Fr₃GaF₆ (Fm-3m)
functional: r2SCAN shifted to the HSE06 gap+SOC
onset of direct absorption at 10 per μm: 8.46 eV
direct absorption at 589 nm: 0.00 per μm
efficiency of an ideal solar cell 0.5 μm thick by direct absorption: 0.0 %

pyrochlore Nd₂Sn₂O₇
functional: r2SCAN shifted to the HSE06 gap
onset of direct absorption at 10 per μm: 5.74 eV
direct absorption at 589 nm: 0.00 per μm
efficiency of an ideal solar cell 0.5 μm thick by direct absorption: 0.0 %